Simulation summary

Ra3Ga2O5Br2 in I4/mmm, (001) surface by r2SCAN+rVV10 => semilocal ionisation energy 6.99 eV, semilocal electron affinity 5.85 eV
AlSb-based alloy (GaSb fraction: 50%, dopant: Zn, doping level: 10^17.6/cm³, growth temp.: 500 °C, anion share: 0.27) by r2SCAN (remark: in holes, at the solubility limit) => log10 of the doping limit per cm³ 20.13
trirutile Al<sub>2</sub>TeO<sub>6</sub> by r²SCAN => volume 9.6 Å³/atom
crystal of SnSe with sodium doping of 10^18.5 per cm³, thermally annealed at 250 °C following 300 °C growth at anion share 1 under hydrogen at 10^−2 bar by r2SCAN (remark: an upper limit) => log10 of the compensating charge per cm³ 12
Mg<sub>2</sub>C in Fm-3m, cubic, (111) facet by r2SCAN+rVV10 => ionization energy 3.07 eV
GeClF<sub>3</sub> in R3m, rhombohedral by r2SCAN+rVV10 => volume 19.4 Å³/atom
ZrMoP in P-62m, hexagonal by GGA-PBE => net moment 0.00 μB/atom
Ca3SiO in Pm-3m, (110) surface, another cut by r2SCAN+rVV10 (remark: may be polar) => surface energy 1.62 J/m2
RbCoO2 in I-42d by r2SCAN+U => energy of formation -1.39 eV/atom
SmRh<sub>2</sub>Si<sub>2</sub> in I4/mmm, tetragonal by r²SCAN => energy of formation -1.18 eV/atom
NbN on nitride planes Al·Al·Al·Al·Al·Al·Al·Al·Al·Al·Al·Al·Al·Al on GaN at −2.4% strain, In in channel plane 4 by LDA (remark: planes in order from the GaN) => sheet density 33.0 10¹²/cm², mean barrier height 1.88 eV, least buckling of a nitride plane 0.58 Å, depth of the electron gas 7.67 Å, subband splitting 1.15 eV
BaSc<sub>4</sub>Ru<sub>2</sub>Sb in Cmcm, orthorhombic, (010) facet by GGA-PBE => surface energy 0.18 J/m2